First-principles data

When the reaction Ru(PhEt)(chd)* → Ru(chd)* + PhEt* on Ru(0001) precovered with 7.5 CO per nm² (1.59 nm² cell, PhEt: ethylbenzene, chd: 1,3-cyclohexadiene) is calculated with rev-vdW-DF2 (remark: this method missed its lab check on clean surfaces' barriers; the clean surface's value is doubtful; DFT didn't follow the whole path; the saddle is mainly another motion than the bond's breaking), the energy of the transition state less that on the clean surface, both relative to the gas is -0.31 eV.